| formula | space group | system | functional | result |
|---|---|---|---|---|
| Cu2CdGeO4 | C2/c | - | r2SCAN | volume 12.2 Å³ per atom |
| NaFeO3 | Imma | - | r²SCAN+U | shear modulus 74 GPa; Young's modulus 179 GPa |
| CuAu(100) slab | Pmma | - | the study of adsorption in HSE06+D4 (starting from r²SCAN's structures) | adsorption energy of O by HSE06+D4 2.09 eV; adsorption energy of OH by HSE06+D4 0.69 eV; adsorption energy of O less that of OH by HSE06+D4 1.40 eV |
| anti-Ruddlesden–Popper Ca4As2O | I4/mmm | - | derived from r²SCAN, and from the RPA on the lowest face (on RPBE's orbitals, with r²SCAN's relaxation) | Griffith toughness by the RPA 0.4 MPa √m |
| (CS2)(S12) | R-3m | - | r²SCAN+rVV10 | shear modulus 5 GPa; Young's modulus 14 GPa |
| Hf2GaAl | P4/mmm | - | r2SCAN | shear modulus 68 GPa; Young's modulus 171 GPa |
| AlVO3 | R-3 | - | r²SCAN+U | formation energy -2.93 eV per atom |
| BaLa2ZnTe5 | I4/mcm | neutral tellurium vacancy (V_Te), Te-rich | r²SCAN+rVV10 | formation energy 1.70 eV |